According to GW (G0W0@r2SCAN), PtP2S6 in C2, No. 5 has a computed bandgap energy of 2.03 eV.
According to HSE06 hybrid DFT, Ba2HfOS3 in Immm, No. 71 has a computed bandgap energy of 2.64 eV.
According to HSE06 hybrid DFT, GaNb4Te6Se2 in Imm2, No. 44 has a computed bandgap energy of 0.62 eV.
According to HSE06 hybrid DFT, RbTl2VSe4 in I-42m, No. 121 has a computed bandgap energy of 2.26 eV.
At the r2SCAN meta-GGA level, Ca2Au3InGe4 in P-4m2, No. 115 shows a computed bandgap energy of 0.00 eV.
According to HSE06 hybrid DFT, C10H20I2Si2 in P-1 has a computed bandgap energy of 3.41 eV.
According to HSE06 hybrid DFT, BaAu2GeS4 in I222 has a computed bandgap energy of 1.55 eV.
At the HSE06 hybrid DFT level, Cs2SrHgCl6 in Fm-3m, No. 225 shows a computed bandgap energy of 4.17 eV.
According to HSE06 hybrid DFT, Zn2InSbO6 in C2/c, No. 15 has a computed bandgap energy of 2.88 eV.
At the HSE06 hybrid DFT level, Sr2SnGe2 in P4/mbm, No. 127 shows a computed bandgap energy of 0.00 eV.
At the HSE06 hybrid DFT level, K2Ag2SnSe4 in P2/c shows a computed bandgap energy of 1.79 eV. In experiments on K2Ag2SnSe4 (monoclinic), the band gap is 1.8 eV (single crystal).
At the HSE06 hybrid DFT level, Cs3PaTe8 in I-42m, No. 121 shows a computed bandgap energy of 1.56 eV.
According to HSE06 hybrid DFT, Na2Se2O7 in P-1, No. 2 has a computed bandgap energy of 5.17 eV.
According to HSE06 hybrid DFT, KNaAl2Br8 in R-3 has a computed bandgap energy of 5.52 eV.
According to r2SCAN+rVV10, (B2H4Br2)(H2) in P-1 has a computed bandgap energy of 4.32 eV.
At the r2SCAN meta-GGA level, YTaRh2 in P4/mmm, No. 123 shows a computed bandgap energy of 0.00 eV.
According to HSE06 hybrid DFT, Tl2Ra3O6 in I4/mmm, No. 139 has a computed bandgap energy of 0.00 eV.
According to r2SCAN meta-GGA, MgCdCr4Se8 in F-43m, No. 216 has a computed bandgap energy of 0.97 eV.
At the HSE06 hybrid DFT level, La2TiPd3Sn4 in P-4m2, No. 115 shows a computed bandgap energy of 0.00 eV.
According to r2SCAN meta-GGA, CaMo2B6 in Immm, No. 71 has a computed bandgap energy of 0.00 eV.
According to HSE06 hybrid DFT, C11H9CdN7O4 in P-1, No. 2 has a computed bandgap energy of 4.14 eV.
At the HSE06 hybrid DFT level, BiNiPaO6 in P312, No. 149 shows a computed bandgap energy of 2.86 eV.
At the r2SCAN+rVV10 level, KTlRuBr6 in P-31c, No. 163 shows a computed bandgap energy of 0.67 eV.
According to r2SCAN meta-GGA, K4LiRh3O8 in R-3m, No. 166 has a computed bandgap energy of 0.06 eV.
According to HSE06 hybrid DFT, Sm7VO4Se8 in Pbam, No. 55 (remark: 4f levels left out) has a computed bandgap energy of 2.30 eV.
According to HSE06 hybrid DFT, Cs2SnI2Cl4 in I4/mmm, No. 139 has a computed bandgap energy of 2.18 eV.
At the HSE06 hybrid DFT level, Cu2SnV3(PO4)6 in P1, No. 1 shows a computed bandgap energy of 0.36 eV.
According to r2SCAN meta-GGA, Ba2CaAlSn2 in Ibam has a computed bandgap energy of 0.00 eV.
According to HSE06 hybrid DFT, Ca2(SO4)2·H2O in P3_1, No. 144 has a computed bandgap energy of 7.65 eV.
At the HSE06 hybrid DFT level, Mg3CdPo4 in P-43m shows a computed bandgap energy of 1.42 eV.
At the r2SCAN+rVV10 level, CaYbBr4 in C2/m, No. 12 shows a computed bandgap energy of 1.00 eV.
According to HSE06 hybrid DFT, Ba3SnTeS4 in Cmcm, No. 63 has a computed bandgap energy of 2.76 eV.